DFT results

GaMe3 adsorbed on TiN(111), with a full layer of O in the places of the next N, and H on one O in three (molecularly adsorbed at 1.08 per nm²) was studied in r2SCAN+rVV10 (remark: an idealized termination), where its shortest adsorbate–surface Ga–O distance equals 2.12 angstrom and its largest change in d(Ga–C) from the free to the adsorbed molecule equals 0.029 angstrom.
GaMe3 adsorbed on bare α-MoO3(010) (molecularly adsorbed at 0.77 per nm²) was studied in r2SCAN+rVV10 (remark: the gap nearly closes, so it's sensitive to the cell and method; at best metastable, as a reacted form is lower in r2SCAN+rVV10), where its shortest adsorbate–surface Ga–O distance equals 2.20 angstrom and its largest change in d(Ga–C) from the free to the adsorbed molecule equals 0.026 angstrom.
Within r2SCAN+rVV10, GaEt3 adsorbed on α-quartz SiO2(0001) with 9.7 geminal silanols per nm² (molecularly adsorbed at 0.70 per nm²) is found to have a shortest adsorbate–surface Ga–O distance of 2.37 angstrom and a largest change in d(Ga–C) from the free to the adsorbed molecule of 0.013 angstrom.